* neutral Zn atom interacting with a neutral Y atom in vacuum, putative electronic ground state: scalar-relativistic r²SCAN E_HOMO at R = 0.6 Å -3.64 eV, E_HOMO at R = 0.7 Å -3.63 eV, E_HOMO at R = 0.8 Å -3.28 eV, E_HOMO at R = 0.9 Å -3.19 eV, E_HOMO at R = 1 Å -3.14 eV, E_HOMO at R = 1.1 Å -3.06 eV
* neutral Cs atom interacting with a neutral Bi atom in vacuum, putative electronic ground state: scalar-relativistic r²SCAN E_HOMO at R = 0.9 Å -3.16 eV, E_HOMO at R = 1 Å -3.26 eV, E_HOMO at R = 1.1 Å -3.61 eV, E_HOMO at R = 1.2 Å -3.84 eV, E_HOMO at R = 1.3 Å -3.95 eV, E_HOMO at R = 1.4 Å -4.00 eV
* an isolated pair of neutral P and Sr atoms, lowest electronic state found: scalar-relativistic r²SCAN E_HOMO at R = 0.5 Å -4.42 eV, E_HOMO at R = 0.6 Å -3.86 eV, E_HOMO at R = 0.7 Å -4.14 eV, E_HOMO at R = 0.8 Å -3.06 eV, E_HOMO at R = 0.9 Å -3.97 eV, E_HOMO at R = 1 Å -2.72 eV
* neutral Y atom interacting with a neutral Ir atom in vacuum, putative electronic ground state: scalar-relativistic r²SCAN E_HOMO at R = 1.4 Å -3.34 eV, E_HOMO at R = 1.5 Å -3.45 eV, E_HOMO at R = 1.6 Å -3.61 eV, E_HOMO at R = 1.8 Å -4.02 eV, E_HOMO at R = 2 Å -4.26 eV
* neutral Cr atom interacting with a neutral Ag atom in vacuum, putative electronic ground state: scalar-relativistic r²SCAN E_HOMO at R = 2 Å -3.98 eV, E_HOMO at R = 2.2 Å -4.11 eV, E_HOMO at R = 2.4 Å -4.21 eV
* neutral Ag atom interacting with a neutral Au atom in vacuum, putative electronic ground state: scalar-relativistic r²SCAN E_HOMO at R = 1.5 Å -4.53 eV, E_HOMO at R = 1.6 Å -4.64 eV, E_HOMO at R = 1.8 Å -5.10 eV, E_HOMO at R = 2 Å -5.62 eV, E_HOMO at R = 2.2 Å -5.97 eV, E_HOMO at R = 2.4 Å -5.90 eV
* neutral Ne atom interacting with a neutral Fe atom in vacuum, putative electronic ground state: scalar-relativistic r²SCAN E_HOMO at R = 1.6 Å -4.32 eV, E_HOMO at R = 1.8 Å -4.20 eV, E_HOMO at R = 2 Å -4.17 eV, E_HOMO at R = 2.2 Å -4.19 eV, E_HOMO at R = 2.4 Å -4.24 eV, E_HOMO at R = 2.6 Å -4.31 eV
* neutral Be atom interacting with a neutral S atom in vacuum, putative electronic ground state: scalar-relativistic r²SCAN E_HOMO at R = 1.3 Å -7.00 eV, E_HOMO at R = 1.4 Å -6.75 eV, E_HOMO at R = 1.5 Å -6.47 eV
* neutral Sc atom interacting with a neutral Ni atom in vacuum, putative electronic ground state: scalar-relativistic r²SCAN E_HOMO at R = 0.2 Å -4.71 eV, E_HOMO at R = 0.25 Å -4.61 eV, E_HOMO at R = 0.3 Å -4.81 eV, E_HOMO at R = 0.35 Å -5.15 eV, E_HOMO at R = 0.4 Å -5.45 eV, E_HOMO at R = 0.45 Å -4.21 eV
* neutral Ne atom interacting with a neutral In atom in vacuum, putative electronic ground state: scalar-relativistic r²SCAN E_HOMO at R = 1.1 Å -3.33 eV, E_HOMO at R = 1.2 Å -3.07 eV, E_HOMO at R = 1.3 Å -2.95 eV, E_HOMO at R = 1.4 Å -2.88 eV, E_HOMO at R = 1.5 Å -2.85 eV, E_HOMO at R = 1.6 Å -2.84 eV
* an isolated pair of neutral K and In atoms, lowest electronic state found: scalar-relativistic r²SCAN E_HOMO at R = 0.25 Å -3.64 eV, E_HOMO at R = 0.3 Å -3.32 eV, E_HOMO at R = 0.35 Å -5.85 eV, E_HOMO at R = 0.4 Å -2.53 eV, E_HOMO at R = 0.45 Å -2.27 eV, E_HOMO at R = 0.5 Å -3.25 eV
* neutral K atom interacting with a neutral Pb atom in vacuum, putative electronic ground state: scalar-relativistic r²SCAN E_HOMO at R = 0.7 Å -3.66 eV, E_HOMO at R = 0.8 Å -2.72 eV, E_HOMO at R = 0.9 Å -3.35 eV, E_HOMO at R = 1 Å -3.38 eV, E_HOMO at R = 1.1 Å -3.35 eV, E_HOMO at R = 1.2 Å -3.26 eV
* an isolated pair of neutral Sn and Te atoms, lowest electronic state found: scalar-relativistic r²SCAN E_HOMO at R = 2.4 Å -6.25 eV
* neutral Sc atom interacting with a neutral Nb atom in vacuum, putative electronic ground state: scalar-relativistic r²SCAN E_HOMO at R = 2 Å -3.84 eV
* neutral K atom interacting with a neutral Zr atom in vacuum, putative electronic ground state: scalar-relativistic r²SCAN E_HOMO at R = 0.6 Å -4.57 eV, E_HOMO at R = 0.7 Å -3.54 eV, E_HOMO at R = 0.8 Å -4.07 eV, E_HOMO at R = 0.9 Å -4.53 eV, E_HOMO at R = 1 Å -4.36 eV, E_HOMO at R = 1.1 Å -4.21 eV
* an isolated pair of neutral Xe and Au atoms, lowest electronic state found: scalar-relativistic r²SCAN E_HOMO at R = 1.5 Å -3.62 eV, E_HOMO at R = 1.6 Å -3.77 eV, E_HOMO at R = 1.8 Å -4.02 eV, E_HOMO at R = 2 Å -4.29 eV, E_HOMO at R = 2.2 Å -4.59 eV, E_HOMO at R = 2.4 Å -4.89 eV
* an isolated pair of neutral Cd and Ta atoms, lowest electronic state found: scalar-relativistic r²SCAN E_HOMO at R = 1.5 Å -4.64 eV, E_HOMO at R = 1.6 Å -4.48 eV, E_HOMO at R = 1.8 Å -3.93 eV, E_HOMO at R = 2 Å -3.61 eV, E_HOMO at R = 2.2 Å -3.43 eV, E_HOMO at R = 2.4 Å -3.64 eV
* neutral Ag atom interacting with a neutral Cd atom in vacuum, putative electronic ground state: scalar-relativistic r²SCAN E_HOMO at R = 2.4 Å -4.21 eV, E_HOMO at R = 2.6 Å -4.28 eV
* neutral C atom interacting with a neutral Mg atom in vacuum, putative electronic ground state: scalar-relativistic r²SCAN E_HOMO at R = 1.3 Å -4.62 eV, E_HOMO at R = 1.4 Å -4.48 eV, E_HOMO at R = 1.5 Å -4.57 eV, E_HOMO at R = 1.6 Å -4.67 eV, E_HOMO at R = 1.8 Å -4.90 eV, E_HOMO at R = 2 Å -5.15 eV
* neutral Ga atom interacting with a neutral Lu atom in vacuum, putative electronic ground state: scalar-relativistic r²SCAN E_HOMO at R = 0.35 Å -5.32 eV, E_HOMO at R = 0.4 Å -6.83 eV, E_HOMO at R = 0.45 Å -6.90 eV, E_HOMO at R = 0.5 Å -5.74 eV, E_HOMO at R = 0.6 Å -4.14 eV, E_HOMO at R = 0.7 Å -4.49 eV
* an isolated pair of neutral B and Ga atoms, lowest electronic state found: scalar-relativistic r²SCAN E_HOMO at R = 1.4 Å -5.84 eV, E_HOMO at R = 1.5 Å -5.98 eV, E_HOMO at R = 1.6 Å -5.87 eV, E_HOMO at R = 1.8 Å -5.45 eV
* neutral As atom interacting with a neutral Sn atom in vacuum, putative electronic ground state: scalar-relativistic r²SCAN E_HOMO at R = 0.7 Å -2.36 eV, E_HOMO at R = 0.8 Å -2.13 eV, E_HOMO at R = 0.9 Å -2.36 eV, E_HOMO at R = 1 Å -2.79 eV, E_HOMO at R = 1.1 Å -3.28 eV, E_HOMO at R = 1.2 Å -3.75 eV
* an isolated pair of neutral F and Cr atoms, lowest electronic state found: scalar-relativistic r²SCAN E_HOMO at R = 0.125 Å -5.10 eV, E_HOMO at R = 0.15 Å -4.98 eV, E_HOMO at R = 0.2 Å -3.46 eV, E_HOMO at R = 0.25 Å -3.18 eV, E_HOMO at R = 0.3 Å -3.38 eV, E_HOMO at R = 0.35 Å -3.73 eV
* an isolated pair of neutral Lu and Hf atoms, lowest electronic state found: scalar-relativistic r²SCAN E_HOMO at R = 1.5 Å -2.69 eV, E_HOMO at R = 1.6 Å -2.77 eV, E_HOMO at R = 1.8 Å -2.52 eV, E_HOMO at R = 2 Å -2.82 eV, E_HOMO at R = 2.2 Å -3.46 eV, E_HOMO at R = 2.4 Å -3.63 eV